Calculated properties

Formula & Symmetry & System & experiment & Method & Remark & Result \\
\hline
monoclinic RbPS$_{2}$ & Cc & - & - & HSE06 & - & ρ$_{calc}$ 2.361 g/cm^3; mean nearest-neighbor separation 2.353 Å; length of lattice vector a 13.02 Å; b-axis lattice constant 6.717 Å; c-axis lattice parameter 6.010 Å; conventional unit cell angle β 104.8 ° \\
triclinic Si$_{4}$S$_{7}$O & P1 & - & - & PBEsol & - & ρ$_{calc}$ 2.340 g/cm^3; mean nearest-neighbor separation 2.002 Å; length of lattice vector a 5.647 Å; b-axis lattice constant 5.663 Å; c-axis lattice parameter 7.842 Å \\
orthorhombic Ta$_{3}$ZrGe$_{2}$ & Fmm2 & - & - & PBEsol & without LO-TO splitting & maximum zone-center phonon frequency (no LO-TO splitting) 309 cm-1 \\
triclinic LuK$_{3}$BrCl$_{5}$ & P1 & - & - & r²SCAN & - & minimum optical phonon frequency ω$_{min}$ at the Γ point (imaginary modes negative) 35.21 cm-1; one-third of the trace of the high-frequency dielectric tensor 2.441; isotropically averaged refractive index n(λ → ∞) 1.562 \\
rhombohedral bismuth scandium oxide (BiScO$_{3}$) & R$\bar{3}$ & - & - & rVV10 & - & formation enthalpy -2.5 eV per atom \\
trigonal ordered Na$_{0.5}$Li$_{0.5}$BeSb & P$\bar{3}$m1 & +2.4% strain applied along the [11$\bar{2}$0] axis & - & HSE06 & without LO-TO splitting & maximum zone-center phonon frequency (no LO-TO splitting) 490 cm-1 \\
cubic ordered BaZr$_{0.5}$Ti$_{0.5}$O$_{3}$ & Fm$\bar{3}$m & - & - & r2SCAN+D3(BJ)-ATM & - & one-third of the trace of the high-frequency dielectric tensor 5.126; isotropically averaged refractive index n(λ → ∞) 2.264; extraordinary minus ordinary refractive index 0.000 \\
tetragonal ScY$_{2}$MgAs & P4/mmm & - & - & PBEsol & - & elastic tensor component C$_{33}$ 137.4 GPa; elastic tensor component C$_{44}$ 21.87 GPa; polycrystalline Poisson's ratio ν (Hill average) 0.256; longitudinal wave velocity of the polycrystalline aggregate 5.250 km/s; shear sound speed (polycrystalline) 3.005 km/s; Debye temperature Θ$_{D}$ from the average sound velocity 323.2 K \\
rock-salt InN & Fm-3m & -2.4% biaxial strain in the (110) plane, other dimensions held & unstrained InN (wurtzite, P63mc): band gap 0.7 eV (298 K, approximate) & LDA & - & theoretical smallest valence-to-conduction band gap at the same k-point 1.589 eV \\
rhombohedral AgCa$_{2}$LiI$_{6}$ & R3 & - & - & PBEsol+D3(BJ) & - & formation enthalpy -1.7 eV per atom \\
monoclinic Nb$_{2}$Ca$_{3}$O$_{8}$ & C2/m & - & - & r²SCAN & - & average electron effective mass 0.66 mₑ \\
zinc-blende BeS & F-43m & - & - & PBEsol & - & average κ$_{L}$ at 300 K 186.9 W m-1 K-1; isotopically pure lattice thermal conductivity κ$_{pure}$ at 300 K, averaged over x, y and z 206.9 W m-1 K-1 \\
MgC2 & C2/m & - & - & PBEsol & - & ε$_{s}$ 13 \\
orthorhombic Mo$_{2}$Ta & Cmcm & - & - & HISS & - & mean atomic volume 16 Å³/atom \\
monoclinic SnTiS$_{3}$Se & Pm & - & - & LDA & - & mean atomic volume 21 Å³/atom \\
tetragonal ordered Mg$_{0.25}$Hg$_{0.25}$Zn$_{0.5}$Se & P$\bar{4}$m2 & biaxially strained by -3% in the (001) plane & - & r²SCAN & - & minimum optical phonon frequency ω$_{min}$ at the Γ point (imaginary modes negative) 21.92 cm-1 \\